Simulation summary

Calculations on sodalite-type Ca4Al6WO16 (No. 217) with revPBE+D3 (remark: D3 may have made this false) yield a calculated smallest direct gap of 4.35 eV. With PBEsol, we obtain for Pt2Al3 (P-3m1) a volume per atom of 15.9 A^3/atom. With revPBE, we obtain for thenardite-type Cd2SiO4 a formation energy per atom of -1.69 eV atom⁻¹. Calculations on NbFeSb half-Heusler with BLYP yield a formation energy per atom of -0.26 eV atom⁻¹.